Within PBEsol on r²SCAN+rVV10 geometries, perovskite-phase GdScO3 ((110) epilayer with 0% biaxial strain, sp. gr. P-1, pseudocubic a ≤ b) (remark: not checked against measurements) is found to have an average Born effective charge of Gd along the a axis of 4.05 e, an average Gd Born charge Z* parallel to b of 3.51 e, a mean gadolinium Born dynamical charge along c of 4.05 e, an average Born effective charge of Sc along the a axis of 4.09 e, an average Sc Born charge Z* parallel to b of 3.94 e and a mean scandium Born dynamical charge along c of 4.09 e.